DFT results

We ran DFT-LDA on Zn substituting for Cu in ScCuSnS3 [P21/m] (1 in 6) (remark: doubtful: it includes the strain energy of another functional's geometry) and found that its substitutional energy is 0.3 eV. We ran GAM on the (001) surface plane of Ti2NbPt3 [#74] (thickness t = 17.7 Å) and found that its density of states within about 0.2 eV of the Fermi energy is 1.103 states/eV per atom and its largest on-site spin moment is 0.000 Bohr magnetons. We ran TM on ordered Mg0.5Cd0.25Zn0.25Te [#38] and found that its calculated largest spacing between adjacent energy levels near the Fermi level is 1.625 eV and its calculated highest occupied to lowest unoccupied eigenvalue gap is 1.625 eV. When ordered Sr0.5Ca0.5Se1.5S0.5 [#39] is calculated with DFT (PBEsol), the formation energy per atom is -1.4 eV per atom. When the (010) surface plane of AuAg4Al [#65] (thickness t = 6.3 Å) is calculated with DFT (PBEsol) (remark: doubtful: the k-mesh, or the interpolation on it, may be too coarse), the density of states within about 0.2 eV of the Fermi energy is 0.401 states/eV per atom. When Zr2CoNiSi2 [#26] is calculated with MS-PBEl (remark: doubtful: it includes the strain energy of another functional's geometry), the excess enthalpy over a mechanical mixture of Pnma ZrCoSi and Pnma ZrNiSi is 8.541 meV atom⁻¹. When ordered NiGa0.8Al0.2 [#123] is calculated with MACE-MPA-0 (machine-learned potential), the average volume per atom is 12 Å^3/atom. When LaYMg4Cd2 [#123] is calculated with HSE06 hybrid DFT, the average volume per atom is 24 Å^3/atom. When V substituting for Sn in MgGa2SnN4 [I-42m] (1 in 4) is calculated with TM, the largest on-site spin moment is 0.858 Bohr magnetons. When Nb2Ir2In [P4/mbm] is calculated with PBEsol+DMFT, the maximum long-time d-shell magnetic moment in the paramagnetic phase is 0.106 Bohr magnetons, the largest unscreened (instantaneous) d-shell local moment is 1.721 Bohr magnetons and the mass enhancement m*/m is 1.071. We ran r2SCAN meta-GGA on Al2B3N5 [#44] and found that its a-axis lattice constant is 2.758 Å, its unit cell dimension b is 13.71 Å and its cell length c is 4.001 Å. When the (10-10) surface plane of Zr3FeAl3Si2 [#189] (thickness t = 17.1 Å) is calculated with r2SCAN+rVV10, the density of states within about 0.2 eV of the Fermi energy is 0.478 states/eV per atom. When Pd4Pt5 [#139] is calculated with r2SCAN meta-GGA, the density of states within about 0.4 eV of the Fermi energy is 1.573 states/eV per atom, the isotropic shear modulus μ (Hill approximation) is 56.80 GPa, the E_VRH is 157.6 GPa, the C11 is 316.8 GPa, the C12 is 177.2 GPa and the C13 is 207.4 GPa. When TaCoAl5 [#123] is calculated with WC, the density of states within about 0.4 eV of the Fermi energy is 0.480 states/eV per atom. We ran DFT (PBEsol) on a (100)-oriented film of Ru4Ir4Co (~8 Å thick, indexed on the ordered crystal's axes, outermost Ir replaced by Cu) and found that its magnetic moment is 0.1 μ_B/atom. We ran rev-vdW-DF2 on a free-standing 2D crystal of AgSCO3F3 [#148] (2-layer stack) and found that its average electron effective mass is 0.82 m0. When Ag-site Zn (ZnAg) (site 2 of 4) in Ag4Al7 [#1] (site fraction 1/12) is calculated with r2SCAN+SOC (remark: doubtful: it includes the strain energy of another functional's geometry), the substitutional energy is 0.0 eV. When the (10-11) surface plane of La4Ga2Al [#166] (thickness t = 13.3 Å) is calculated with r2SCAN+D3(BJ), the specific surface energy is 1.0 J/m2. When Sr2AgAl [#11] is calculated with vdW-DF3-opt2, the density of states within about 0.2 eV of the Fermi energy is 0.734 states/eV per atom. When the (110) surface of MnPdAl2 [P4/mmm] (8.0 Å film) is calculated with r2SCAN meta-GGA, the magnetic moment is 0.8 μ_B/atom. When a free-standing 2D crystal of AsSeCl [#12] (2-layer stack) is calculated with HSE06+D3, the average distance from each atom to its closest neighbor is 2.527 Å, the geometric thickness (center to center of the outermost atoms) is 9.714 Å and the average layer spacing d_avg is 6.359 Å. When ordered Ba0.25Sr0.75AuSn [#12] is calculated with DFT (PBEsol), the formation energy per atom is -0.7 eV per atom. When the (010) surface plane of NbW2Mo [#71] (thickness t = 4.5 Å) is calculated with HISS, the density of states within about 0.2 eV of the Fermi energy is 0.886 states/eV per atom. We ran rMS-RPBEl on CsGaO2 [#12] and found that its directional harmonic mean hole mass ⟨1/mh*⟩⁻¹ is 0.888 m0.